[RPBE] diffusion of the pair of substitutional Ti and a vacancy on Ni sites along the Σ9 (221)[1-10] symmetric tilt grain boundary in CsCl-type NiAl (remark: not checked against measurements): E_seg relative to the same defect in bulk NiAl (negative = bound) = -1.12 eV